Calculated properties

formula	space group	case	functional	VBM depth below vacuum [eV]
Tl2BiSbSe4	C2/m	(010) surface, 4.2 Å film	DFT (LDA)	5.00